Computed values

According to DFT-PBEsol, O transport along the Σ9 (114) symmetric [1-10]-tilt grain boundary in face-centered cubic Ir (remark: the same calculation in r2SCAN missed its lab check) has a segregation energy from its most stable site in bulk Ir (negative if bound) of -1.56 eV.